According to r2SCAN, V_{Ba} (q = 0) in Ba2Zn2F9 [Pnma, No. 62] (site 4c at 0.04 0.25 0.22, Ba-rich) has a formation energy without structural relaxation of 14.37 eV and a total magnetic moment change ΔM of 2 Bohr magnetons.

According to r2SCAN with HSE06 band edges, S_{P} in IrPTe [Pbca, No. 61] has an ε(+/0) − E_v of 1.28 eV and an E_c − ε(+/0) of 0.25 eV.